DFT results

We ran HSE on substitutional sodium on the zinc site (Na_Zn) in cubic spinel ZnGa2O4 (1-in-8 replacement) and found that its computed widest band gap in the vicinity of the Fermi level is 4.246 eV, its computed E_LUMO − E_HOMO is 0.000 eV, its net spin magnetic moment per cell is 1 Bohr magnetons and its maximum local spin moment is 0.103 Bohr magnetons.